Calculated properties

[hybrid DFT (HSE06)] H_i defect in amorphous Ga-Zn oxide, cation ratio Ga:Zn = 1:1, 162-atom model no. 5 (remark: a learned potential made the glass; the activation energy is too high, to judge by measurements): macroscopic migration barrier, highest saddle on the easiest long-range path minus deepest-site energy, q = +1 = 1.20 eV
[r2SCAN+rVV10] bare Ir(111), Al atom (bonded to O and 2 C, and to 2 Ir of the surface) of intact adsorbed AlMe2(OiPr), coverage 0.98 per nm² (remark: partly dissociated, with a bond stretched by over 18%): r(Al-O) = 1.80 Å, smallest bonded Al–C distance = 1.95 Å, length of the longest aluminum–carbon bond = 2.32 Å, distance from Al to the nearest surface Ir atom = 2.47 Å, longest Al–Ir(surf) bond length = 2.61 Å, height relative to the topmost heavy atom of the surface before adsorption = 2.1 Å
[r2SCAN on HSE06 geometries] α-quartz SiO2 (space group P3221), B on Si's site, charge +1, spin 1, about C2 symmetry, nucleus: B with 4 O at 1.41 to 1.47 Å, part of the defect, 1.47 Å from the atom with the most spin (remark: a lower, rearranged state exists; HSE06, which gave the structure, may spread the hole too far; in a test radical the isotropic part was over 25% off the all-electron value): ¹¹B Fermi contact term A_iso = -17.8 MHz, dipolar hyperfine coupling T of ¹¹B (A∥ = a_iso + 2T) = 0.95 MHz
[r2SCAN with semicore states] amorphous mixed oxide of indium, gallium and zinc in the atomic proportions 1:3:6, Ga atom (bonded to 4 O at 1.82 to 1.89 Å), sample 1, generated by quenching, no defect introduced (remark: such values missed their lab check; a learned potential made the glass; the sign means little, as η is near 1): ⁷¹Ga NMR quadrupolar coupling parameter C_Q = 24.6 MHz
[scalar-relativistic r2SCAN] an isolated pair of neutral Si and P atoms, lowest electronic state found, spin-unrestricted: expectation value of the total spin-squared operator S² at r = 0.9 Å = 0.76, expectation value of the total spin-squared operator S² at r = 1 Å = 0.76, expectation value of the total spin-squared operator S² at r = 1.1 Å = 0.76, expectation value of the total spin-squared operator S² at r = 1.2 Å = 0.76, expectation value of the total spin-squared operator S² at r = 1.3 Å = 0.76, expectation value of the total spin-squared operator S² at r = 1.4 Å = 0.76
[RPBE//rev-vdW-DF2] I–Si bond cleavage in adsorbed SiI on Mo(321), leaving I* and Si* (remark: the saddle is mainly another motion than the bond's breaking): barrier height from the adsorbed reactant to the transition state = 0.24 eV
[DFT (r2SCAN)] amorphous In-Zn oxide (In:Zn = 1:3), O atom (bonded to 1 In and 3 Zn; 2.96 Å from the defect) at an O vacancy holding one H (charge -1; as H on metal; the missing O was bonded to 1 In and 3 Zn; nearest metals Zn at 1.5 Å, Zn at 2.0 Å, Zn at 2.1 Å, In at 2.1 Å and In at 3.5 Å) (remark: not checked against measurements; a learned potential made the glass; it may ionize in a larger cell; metals trap two of the electrons, and in HSE06 such forms are almost never as stable as charge +1; without the cell's charged background, about 0.2 eV higher per unit of positive charge; with the core hole its sign may differ): initial-state contribution to the O 1s binding energy shift from the average over O atoms in the defect-free film = -0.28 eV, initial-state ΔBE(O 1s) vs. the same atom without the defect = -0.18 eV
[DFT (r2SCAN)] amorphous Ga-Zn oxide (Ga:Zn = 5:1), O atom (bonded to 4 Ga; 3.27 Å from the defect) at an O vacancy (charge +2; the missing O was bonded to 2 Ga and 1 Zn; nearest metals Ga at 2.0 Å, Zn at 2.4 Å, Ga at 2.9 Å, Ga at 3.0 Å and Ga at 3.1 Å) (remark: not checked against measurements; a learned potential made the glass; includes a lasting rearrangement of the glass; without the cell's charged background, about 0.2 eV higher per unit of positive charge; with the core hole its sign may differ): initial-state contribution to the O 1s binding energy shift from the average over O atoms in the defect-free film = -0.14 eV, initial-state ΔBE(O 1s) vs. the same atom without the defect = -0.01 eV
[DFT (r2SCAN)] CsCl-type IrAl(110) / about 10 Å of melt-quenched TiN / CsCl-type IrAl(110) junction, lowest-energy of 3 small samples, layers listed bottom to top, close-packed rows parallel (remark: a learned potential made the glass): ⟨q_Bader⟩ of interlayer Ti = 1.75 e, ⟨q_Bader⟩ of interlayer N = -1.69 e
[r2SCAN+rVV10//rev-vdW-DF2] SiH2CH2CHCH2* → CH2CHCH2* + SiH2* on Ni/Si-terminated NiSi(111) (remark: the same calculation in rev-vdW-DF2 missed its lab check): barrier height from the adsorbed reactant to the transition state = 0.82 eV
[DFT (PBEsol)] Pca21-phase HfO2 with scandium on 6.25% of its cation sites, 1.56% of its O sites vacant to compensate and a further 1.56% vacant without compensation, fully relaxed, one Hf30Sc2O62 special quasirandom structure (SQS), single-domain, x_1 along the long axis and x_3 along P, with P referenced to fluorite (remark: not checked against measurements): elastic constant C11 = 374 GPa, elastic constant C22 = 378 GPa, elastic constant C33 = 376 GPa, elastic constant C23 = 128 GPa, elastic constant C13 = 118 GPa, elastic constant C12 = 149 GPa
[HSE06 (partly with r2SCAN force constants) + T-matrix and Boltzmann transport] Ga1 In1 O4 Zn1 (space group R3m), point defect N(O), orientationally averaged, ordered configuration, Ga3Zn1-coordinated O site, defect charge -1, 1×10²⁰ defects per cm³, scattering by free carriers not included (remark: the same calculation in r2SCAN missed its lab check on dopants that give free carriers; the defect's scattering is probably a little low; the real, disordered material conducts heat much less well; probably a little high, from the phonon mesh): decrease in the lattice contribution to the thermal conductivity at 300 K = 4.0 %, thermal resistivity increment ΔW (300 K) = 1.6 m K/kW
[RPBE on r2SCAN geometries] Os (space group P63/mmc), glide on (0001) with slip vector 1/3[1-100], ε_∥ = −2% (biaxial, in-plane, tension positive) (remark: not checked against measurements): unstable stacking fault energy γ_usf with relaxation only normal to the slip plane = 1187 mJ/m², generalised stacking fault energy at complete slip, with relaxation restricted to the normal direction = 645 mJ/m²
[LAK on r2SCAN geometries] amorphous In-Zn mixed oxide with a molar In-to-Zn ratio of 1:1, Zn atom (bonded to 4 O; 3.05 Å from the defect) at interstitial H (charge -1; as a hydroxyl; nearest metals Zn at 2.3 Å, In at 2.5 Å, In at 2.6 Å, In at 2.8 Å and In at 2.8 Å) (remark: such values missed their lab check; a learned potential made the glass; metals trap two of the electrons, and in HSE06 such forms are almost never as stable as charge +1; includes a lasting rearrangement of the glass; the sign means little, as η is near 1): ⁶⁷Zn NMR quadrupolar coupling parameter C_Q = 12.7 MHz
[optB88-vdW on rev-vdW-DF2 geometries] bare Ru(0001), ordered monolayer of the carboxylic acid C13H26O2 (R-COOH → RCOO* + ½ H2, R = dodecyl), 4.54 molecules per nm², 2 per cell (remark: not checked against measurements; noisy by about 0.05 eV): bare-substrate work function = 5.32 eV
[optB88-vdW//rev-vdW-DF2] reaction Al(acac)* → Al* + acac* on Al-terminated θ-CuAl2(001), acac: acetylacetonate (remark: the same calculation in rev-vdW-DF2 missed its lab check; the surface itself rearranges; DFT didn't follow the whole path): barrier height from the adsorbed reactant to the transition state = 0.67 eV